First-principles data

r²SCAN+rVV10 gives a gain peak (mostly the C-H stretch of CH bonded to two C and Ru) in the infrared difference spectrum (after less before, reacting groups only, field normal to the surface, 20 cm-1 line width) of the step O-H* + Ru(EtCp)(dmpd) → O-Ru(dmpd)* + EtCpH (dmpd = 2,4-dimethylpentadienyl) on OH-terminated α-cristobalite SiO$_2$(101) with 4.9 single Si-OH groups per nm² (1.6 nm² cell) (remark: such values missed their lab check in r2SCAN+rVV10; the product may have lower forms) a harmonic vibrational frequency of 3114 1/cm.